First-principles data

vdW-DF-cx predicts that AlRuMnTa (No. 216) (ε_biax = -1.5% in the (001) plane, all other strains zero) has a density of states N(E) averaged over approximately E_F ± 0.2 eV of 0.843 states/eV per atom, an average v_F of 2.363 10⁵ m/s, a spin polarization P close to the Fermi level of -68.82 %, a maximum atom-resolved spin moment of 0.823 Bohr magnetons, an elastic strain energy of 10.88 meV atom⁻¹ and a ⟨σ_∥⟩ (tension positive) of -8.528 GPa.